Calculated properties

Calculations on Cs3Zn4Sb5O18 (P-1) with r2SCAN+rVV10 yield a theoretical density of 5.54 g cm⁻³, a decomposition energy ΔEd (compound minus competing phases) of 55 meV per atom and an atomization energy per atom of 4.17 eV atom⁻¹.

Calculations on the niobium iron cobalt germanide NbFeCoGe (F-43m, No. 216) with DFT-r2SCAN yield a theoretical density of 8.99 g cm⁻³, an atomization energy per atom of 5.09 eV atom⁻¹ and a Fermi-level density of states of 0.218 per eV per atom.

With r2SCAN+rVV10, we obtain for the thallium aluminum telluride TlAl3Te5 (P21, No. 4) a theoretical density of 5.10 g cm⁻³, a decomposition energy ΔEd (compound minus competing phases) of 46 meV per atom and an atomization energy per atom of 3.39 eV atom⁻¹.

Calculations on CaMgPb intermetallic (Pnma, No. 62) with DFT-r2SCAN yield a theoretical density of 5.42 g cm⁻³, an atomization energy per atom of 2.78 eV atom⁻¹ and a Fermi-level density of states of 0.04 per eV per atom.

With DFT-r2SCAN, we obtain for Cu2GaBS4 (I-42m, No. 121) a theoretical density of 4.30 g cm⁻³ and an atomization energy per atom of 4.12 eV atom⁻¹.

With r2SCAN+U, we obtain for the cesium rubidium vanadium chloride Cs2RbVCl6 (Fm-3m, No. 225) a theoretical density of 3.11 g cm⁻³.

Calculations on the cesium cobalt oxide Cs2CoO3 (Cmce, No. 64) with r2SCAN+U yield a theoretical density of 4.76 g cm⁻³ and a decomposition energy ΔEd (compound minus competing phases) of -18 meV per atom.

Calculations on NdZr2Mn6Si6 (I4/mmm) with DFT-r2SCAN yield a theoretical density of 6.02 g cm⁻³, a decomposition energy ΔEd (compound minus competing phases) of 38 meV per atom and a Fermi-level density of states of 0.37 per eV per atom.